First-principles data

amorphous In-Ga-Zn oxide (In:Ga:Zn = 1:2:1), Ga atom (bonded to 5 O; 3.83 Å from the defect) at an O vacancy (charge +2; the missing O was bonded to 2 In, 1 Ga and 1 Zn; nearest metals Ga at 2.1 Å, In at 2.3 Å, Zn at 2.6 Å, In at 3.1 Å and Zn at 3.3 Å) by r2SCAN (remark: such values missed their lab check; a learned potential made the glass) → NQCC C_Q for Ga-71 11.2 MHz, asymmetry parameter of the nuclear quadrupole interaction 0.60
amorphous In-Ga-O with In:Ga = 1:2, Ga atom (with a share of the trapped electrons; neighbours O at 1.85, 1.93 and 2.02 Å; nearest metal Ga at 2.47 Å; 1.75 Å from the defect) at an O vacancy holding one H (charge -1; as H on metal; the missing O was bonded to 2 Ga; nearest metals Ga at 1.4 Å, Ga at 1.7 Å, Ga at 2.6 Å, In at 2.9 Å and In at 3.5 Å) by r2SCAN (remark: such values missed their lab check; a learned potential made the glass; metals trap two of the electrons, and in HSE06 such forms are almost never as stable as charge +1; the sign means little, as η is near 1) → NQCC C_Q for Ga-71 -29.8 MHz, asymmetry parameter of the nuclear quadrupole interaction 0.93